First-principles data

compound, space group, theory, B_0 [GPa]
K3Mo4O12, R-3, r2SCAN+U, 19